Computed values

formula & system & method & kinetic energy of the Co along the normal (at 11.99 fs) [eV] & kinetic energy of the Co along the normal (at 23.29 fs) [eV] & kinetic energy of the Co along the normal (at 35.24 fs) [eV] & kinetic energy of the Co along the normal (at 48.07 fs) [eV] & kinetic energy of the Co along the normal (at 64.56 fs) [eV] & kinetic energy of the Co along the normal (at 80.36 fs) [eV] \\
\hline
bare (0001) face of Co & recoil ejection of Co from the surface, 7.9 eV recoil of the topmost Co atom (9 Co-Co bonds to the surface) at 25° to the outward normal, random open azimuth, 0.63 nm² supercell, 0 K, one trajectory & r2SCAN molecular dynamics & 6.04 & 5.52 & 4.82 & 3.93 & 2.82 & 1.99 \\